{"compound": "ScAg₅", "space_group": "No. 12", "method": "PET-MAD-S 1.6 (machine-learned potential)", "shear modulus (Hill average) [GPa]": 29.46, "Young's modulus (Hill average) [GPa]": 79.31, "Poisson's ratio (Hill average)": 0.346, "longitudinal speed of sound in a polycrystal [km/s]": 3.722, "transverse speed of sound in a polycrystal [km/s]": 1.806, "elastic Debye temperature [K]": 231.0}
{"compound": "Y₄Co₄Ga", "space_group": "No. 12", "method": "LDA", "density of states within about 0.2 eV of the Fermi level [states/eV per atom]": 0.930}